Simulation summary

trigonal HgZnS2 [P3m1] by PBE => density 5.841 g/cm³, mean distance to the nearest neighbour 2.439 Å, lattice constant a 4.026 Å, lattice constant c 20.06 Å, mean distance from the S site to its 4 nearest neighbours 2.484 Å